{"compound": "Fm-3m NaF(100) on F-43m CdSe(110)", "method": "r²SCAN+rVV10", "ideal work of separation [J/m2]": 0.216, "shortest interfacial contact distance [Å]": 2.39, "interface dipole potential step ΔV [eV]": -1.84}
{"compound": "tetragonal Ba2Nb5O9(001) with a rhombohedral bismuth(01-12) overlayer", "method": "r²SCAN+rVV10", "ideal work of separation [J/m2]": 0.889, "shortest interfacial contact distance [Å]": 3.48, "Φ(Bi) − Φ(Ba2Nb5O9) [eV]": 2.14}
{"compound": "cubic barium zirconate (100) with a hexagonal YCuO2(11-20) overlayer, coincidence cell 2", "method": "r²SCAN+rVV10", "ideal work of separation [J/m2]": 1.64, "shortest interfacial contact distance [Å]": 2.36, "interface dipole potential step ΔV [eV]": -0.157}
{"compound": "cubic zinc aluminate (110) with a cubic cobalt aluminate (110) overlayer", "method": "r²SCAN+rVV10", "ideal work of separation [J/m2]": 4.89, "shortest interfacial contact distance [Å]": 1.91, "interface dipole potential step ΔV [eV]": -0.0325}
{"compound": "Fm-3m CaF2(111) on P-3m1 ZrSe2(0001)", "method": "r²SCAN+rVV10", "ideal work of separation [J/m2]": 0.293, "shortest interfacial contact distance [Å]": 3.37, "interface dipole potential step ΔV [eV]": 0.401}
{"compound": "Cmcm NbB(111) on Pmmn Cu3Sn(100)", "method": "r²SCAN+rVV10", "ideal work of separation [J/m2]": 2.80, "shortest interfacial contact distance [Å]": 2.09, "Φ(NbB) − Φ(Cu3Sn) [eV]": -0.594}
{"compound": "TiAl3-type NbGa3(001) with a body-centered cubic lithium(100) overlayer", "method": "r²SCAN+rVV10", "ideal work of separation [J/m2]": 2.23, "shortest interfacial contact distance [Å]": 2.57, "Φ(Li) − Φ(NbGa3) [eV]": -1.53}
{"compound": "sodium(110) bonded to zirconia(−111) (baddeleyite type)", "method": "r²SCAN+rVV10", "remark": "this method failed a lab check: a work of adhesion's change between two substrates", "ideal work of separation [J/m2]": 0.560, "work of adhesion (capped at twice the metal surface energy) [J/m2]": 0.526, "wetting angle [deg]": 0}
{"compound": "Fm-3m Pt(100) on Fm-3m LaS(100)", "method": "r²SCAN+rVV10", "ideal work of separation [J/m2]": 3.19, "shortest interfacial contact distance [Å]": 2.68, "Φ(Pt) − Φ(LaS) [eV]": 3.76}
{"compound": "Au(001) on HfN(110) (rock salt structure)", "method": "r²SCAN+rVV10", "ideal work of separation [J/m2]": 2.98, "work of adhesion (capped at twice the metal surface energy) [J/m2]": 2.79, "wetting angle [deg]": 0, "interlayer distance at the interface [Å]": 2.23}
{"compound": "tetragonal cadmium germanium arsenide (100) with a cubic magnesium selenide (100) overlayer", "method": "r²SCAN+rVV10", "ideal work of separation [J/m2]": 0.347, "shortest interfacial contact distance [Å]": 2.50, "interface dipole potential step ΔV [eV]": -0.150}
{"compound": "zinc(0001) bonded to N-terminated ε-Fe2N-type ditantalum nitride (−12−11)", "method": "r²SCAN+rVV10", "ideal work of separation [J/m2]": 2.12, "wetting angle [deg]": 0, "interlayer distance at the interface [Å]": 1.44}